Calculations on the neutral V_Pt defect in Pt5SnSi [P4/mmm] with r2SCAN with the RPA's correction yield a Pt vacancy formation energy with RPA correction of 0.80 eV.
Calculations on a neutral Pt vacancy in MgPt7 [Fm-3m] with r2SCAN with the RPA's correction yield a Pt vacancy formation energy with RPA correction of 1.41 eV.
With r2SCAN with the RPA's correction, we obtain for the neutral V_Pt defect in Pt7Ge [Fm-3m] a Pt vacancy formation energy with RPA correction of 0.86 eV.
Calculations on the neutral V_Pt defect in KPt5 [P6/mmm] with r2SCAN with the RPA's correction yield a Pt vacancy formation energy with RPA correction of 1.03 eV.
With r2SCAN with the RPA's correction, we obtain for the neutral V_Pt defect in Pt5SiSb [P4/mmm] a Pt vacancy formation energy with RPA correction of 0.02 eV.
Calculations on a neutral Pt vacancy in ErPt7 [Fm-3m] with r2SCAN with the RPA's correction yield a Pt vacancy formation energy with RPA correction of 1.26 eV.
With r2SCAN with the RPA's correction, we obtain for the neutral V_Pt defect in ScPt5Si [P4/mmm] a Pt vacancy formation energy with RPA correction of 1.89 eV.
Calculations on a neutral Pt vacancy in L12 YPt3 [Pm-3m] with r2SCAN with the RPA's correction yield a Pt vacancy formation energy with RPA correction of 1.81 eV.
With r2SCAN with the RPA's correction, we obtain for a neutral Pt vacancy in CaPt3Ga2 [P6/mmm] a Pt vacancy formation energy with RPA correction of 1.91 eV.
With r2SCAN with the RPA's correction, we obtain for the neutral V_Pt defect in Pt6ZnIn [Fm-3m] a Pt vacancy formation energy with RPA correction of 1.63 eV.